Computed values

According to MACE-MPA-0 (machine-learned potential), KNaSe in P4/nmm has a Hill-averaged shear modulus G$_{H}$ of 11.08 GPa, an E$_{Hill}$ of 28.14 GPa, a C$_{11}$ of 39.57 GPa, a C$_{12}$ of 4.73 GPa, a C$_{13}$ of 15.01 GPa and a C$_{33}$ of 34.93 GPa.